Calculated properties

Calculations on ZrTiPt2Si2 (100) (Pmn2_1) (3.8 Å thick) with DFT-PBEsol yield a work function of 4.4 eV.
Calculations on L12-ordered Fe3Pt (111) (6.5 Å thick) with DFT-PBE yield a work function of 4.8 eV.